* NaAu3ZrSe2S2 in Cmm2, on the lattice of NaAg3ZrSe2S2: DFT-HSE06 calculated bandgap 0.9 eV
* CoH6NaZn in #149: DFT-r2SCAN me* 0.90 m₀
* Pb3Te4Y in #65: DFT-PBEsol bulk modulus B0 44 GPa
* F8InNa5 in #166: SevenNet-l3i5 (machine-learned potential) cell volume per atom 16 Å^3/atom
* YO3 in Cmcm: DFT-PBEsol cell volume per atom 11 Å^3/atom
* CrPt5 in #123, +1% biaxial strain in the (001) plane: DFT (LDA) electronic density of states near the Fermi level (within about 0.2 eV) 1.316 states/eV per atom
* Fe2Si in #164, spins ferromagnetic: DFT-PBEsol enthalpy of formation -0.5 eV/atom; vs experiment: Fe2Si (phase not stated): formation enthalpy = -77.9 kJ/mol, or -0.269 eV/atom
* Ga2Al3AsSb4 in Cm: HLE17 me* 0.06 m₀
* Cd4S3Te in Cmmm: PET-MAD-S 1.6 (machine-learned potential) enthalpy of formation -0.6 eV/atom
* chalcopyrite AgAlSe2, +0.5% biaxial strain in the (001) plane: DFT-HSE06 lattice constant a 6.037 angstrom, c-axis length 10.89 angstrom, density ρ 4.900 g/cm^3, avg. NN distance rNN 2.468 angstrom, minimum distance from Ag to its nearest neighbors 2.679 angstrom, d_max from Ag to its first coordination shell 2.679 angstrom; vs experiment: unstrained AgAlSe2 (chalcopyrite, I-42d): a = 5.96, c = 10.74 Å, density = 5.07 g/cm³ (X-ray)
* Ta4Pt5 in I4/mmm: optB86b-vdW (remark: doubtful: it includes the strain energy of another functional's geometry) enthalpy of formation -0.5 eV/atom
* Al2Co4CrMn in #166: DFT-HSE06 (remark: doubtful: it includes the strain energy of another functional's geometry) enthalpy of formation -0.1 eV/atom